Calculated properties

r2SCAN run on amorphous GaZnO_x (Ga/Zn = 1/1), Ga atom (bonded to 4 O; 3.04 Å from the defect) at interstitial H (charge +1; as a hydroxyl; nearest metals Ga at 2.4 Å, Ga at 2.5 Å, Zn at 2.8 Å, Zn at 2.8 Å and Ga at 3.0 Å) (remark: such values missed their lab check; a learned potential made the glass) finished: NQCC C_Q for Ga-71 = 12.3 MHz, quadrupolar asymmetry parameter ηQ = 0.49
LAK on r²SCAN geometries run on amorphous-phase Ga₂O₃, Ga atom (bonded to 4 O; 3.36 Å from the defect) at an O vacancy (charge +2; the missing O was bonded to 4 Ga; nearest metals Ga at 2.1 Å, Ga at 2.2 Å, Ga at 2.3 Å, Ga at 2.5 Å and Ga at 3.4 Å) (remark: such values missed their lab check; a learned potential made the glass) finished: NQCC C_Q for Ga-71 = 12.9 MHz
r²SCAN with semicore states run on amorphous InGaO_x (In/Ga = 1/5), Ga atom (bonded to 4 O at 1.82 to 1.96 Å), quenched structure 6, no defects (remark: such values missed their lab check; a learned potential made the glass) finished: NQCC C_Q for Ga-71 = -20.6 MHz
LAK on r²SCAN geometries run on amorphous GaZnO_x (Ga/Zn = 5/1), Ga atom (neighbours O at 1.84, 1.84 and 1.94 Å; H at 1.54 Å; nearest metal Ga at 2.96 Å; 1.54 Å from the defect) at an O vacancy holding one H (charge -1; as H on metal; the missing O was bonded to 3 Ga; nearest metals Ga at 1.8 Å, Ga at 1.8 Å, Ga at 1.9 Å, Zn at 3.6 Å and Ga at 3.6 Å) (remark: such values missed their lab check; a learned potential made the glass; metals trap two of the electrons) finished: NQCC C_Q for Ga-71 = -32.1 MHz, quadrupolar asymmetry parameter ηQ = 0.64
LAK on r²SCAN geometries run on amorphous In-Ga oxide (In:Ga = 1:2), Ga atom (bonded to 4 O at 1.82 to 1.93 Å), defect-free, quenched sample 6 (remark: such values missed their lab check; a learned potential made the glass) finished: NQCC C_Q for Ga-71 = 24.7 MHz
HSE06 on r²SCAN geometries run on amorphous In-Ga-Zn oxide (In:Ga:Zn = 1:4:1), Ga atom (bonded to 5 O; 2.74 Å from the defect) at interstitial H (charge -1; as a hydroxyl; nearest metals Ga at 2.3 Å, Ga at 2.5 Å, Ga at 2.5 Å, Ga at 2.6 Å and Ga at 2.7 Å) (remark: such values missed their lab check; a learned potential made the glass; it may ionize in a larger cell; metals trap two of the electrons, and in HSE06 such forms are almost never as stable as charge +1) finished: NQCC C_Q for Ga-71 = -12.6 MHz